GGA-PBEsol run on VMnFe4 [No. 186], keeping the TaMnFe4 lattice (remark: doubtful) finished: ⟨dNN⟩ = 2.418 Å, average V-site bond length (16 nearest neighbors) = 2.755 Å